First-principles data

* K2ThBr6 (space group P-31m), [11-20] axis strained uniaxially by -1%: r²SCAN+rVV10+SOC volume 39.2 Å³/atom